Computed values

Crystal	Symmetry	Theory	Remark	E$_{mix}$ (ref. Y$_2$Ge$_3$ and Y$_2$Si$_3$, both Immm) [meV atom⁻¹]
Y4Si5Ge	C2/m	vdW-DF-cx	doubtful: it includes the strain energy of another functional's geometry	5.926